formula, symmetry, theory, formation energy [eV atom⁻¹]
C7H7N3O, "P21/c, No. 14", r²SCAN+rVV10, -0.07
HfLiCsSe3, "Cmcm, No. 63", r²SCAN+rVV10, -1.58
Sn4Ga2Ba3, "C2/m, No. 12", r²SCAN, -0.65
YGdS2F2, "P4mm, No. 99", r²SCAN, -3.33
MgCa4Ba3, "P4/mmm, No. 123", r²SCAN, 0.01
PaRbO2S, "P4mm, No. 99", r²SCAN, -2.82
Cu2CdO3, Pmmn, r²SCAN+U, -0.95
K6Cd2O5, Cm, r²SCAN, -1.22